crystal  symmetry  case  method  remark  emission width at 0 K (hole capture at charge -1) [eV]
ordered Hf0.5Zr0.5O2  Pc, No. 7  (v_O + Mg_Hf) complex, on the O site with 2 Hf + 1 Zr neighbours at a mean 2.11 Å, net spin 0 μB at charge 0 and 1 μB at charge -1  DFT-r2SCAN  the host also self-traps holes; such values missed their lab check  0.51
3C-silicon carbide  -  Zn_Si center, net spin 2 μB at charge 0 and 1 μB at charge -1  DD-r2SCAN  such values missed their lab check  0.29
m-hafnium oxide  -  (Li_i + Ti_Hf) complex, net spin 1 μB at charge 0 and 2 μB at charge -1  HISS  the host also self-traps holes; such values missed their lab check  0.58